With r²SCAN+rVV10, we obtain for RhSbAs [P21/c, #14] a bulk modulus B of 136 GPa.
With r²SCAN+U, we obtain for MnCr2O8 [Pnnm] a total magnetic moment per atom of 0.00 μ_B/atom.
With DFT-r2SCAN, we obtain for ordered Sn0.25Si0.75 [Pm-3m, #221] an E_form of 0.84 eV/atom.
With Boltzmann equation in the hybrid HSE06, we obtain for Li2PbGeO4 [I-42m, #121] (temperature: 300) an average phonon linewidth as a percentage of frequency at room temperature from a BTE calculation at the HSE06 level of 8.50 %.
Calculations on sodium sulfite [P-3, #147] with DFT-HSE06 yield a theoretical direct band gap of 6.72 eV, a ρ of 2.62 g/cc and an E_compound − E_competing phases of 81 meV per atom. Experiment gives it a density of 2.633 g/cm³ (given as specific gravity).
Calculations on Sc3Zn2Al [Cmmm, #65] with DFT-PBEsol yield a shear modulus G of 44 GPa and a Young's modulus of 111 GPa.
With DFT-HSE06, we obtain for Y3SbO7 [Cmcm, #63] a theoretical band gap E_g of 4.86 eV.
Calculations on Ag2CdSnTe4(1 0 1) surface [I-4, #82] with r²SCAN+rVV10 yield a surface formation energy of 0.38 J/m2.
With G0W0 from r²SCAN, we obtain for thortveitite-type scandium pyrogermanate (gap: G0W0) a theoretical minimum direct G0W0 band gap without excitonic effects of 7.19 eV.
Calculations on Chevrel phase LiMo6Se8 [R-3, #148] with G0W0 from r²SCAN yield a reduction in band dispersion at E_F by G₀W₀ corrections to r²SCAN of 2 %, an occupied bandwidth from G₀W₀ on top of r²SCAN of 5.72 eV and a Z(E_F) from r2SCAN-based G0W0 of 0.659.
With DFT-r2SCAN, we obtain for BiTiNbO6 [Pna21, #33] an ε_elec from r2SCAN of 6.56.
Calculations on Er4O4S3 [Amm2, #38] with DFT-HSE06 (remark: 4f levels left out) yield a theoretical direct band gap of 3.01 eV.